Q: What does AM05 give for Co₂Ga₃Sn (No. 42) (remark: doubtful: it includes the strain energy of another functional's geometry)?
A: The mixing enthalpy with respect to I4/mcm CoSn₂ and I4/mcm CoGa₂ is 57.07 meV/atom.

Q: What does BEEF-vdW give for Co₂GaSn₃ (No. 42) (remark: doubtful: the cell and its end members may not have kept one structure)?
A: The mixing enthalpy with respect to I4/mcm CoSn₂ and I4/mcm CoGa₂ is 34.46 meV/atom.

Q: What does AM05 give for CoGaSn (No. 46) (remark: doubtful: it includes the strain energy of another functional's geometry)?
A: The mixing enthalpy with respect to I4/mcm CoSn₂ and I4/mcm CoGa₂ is 56.97 meV/atom.